trigonal Pb3HfTi2O9 in P-3m1, #164, -2% biaxial strain in the (10-10) plane
functional: PBE
c lattice constant: 6.928 angstrom
theoretical density: 8.919 g/cm^3
mean distance to the closest neighbouring atom: 2.107 angstrom
smallest first-neighbour distance of hafnium: 2.069 angstrom
distance from Hf to its farthest first-shell neighbor: 2.078 angstrom
lattice strain perpendicular to the (10-10) planes: 1.324 %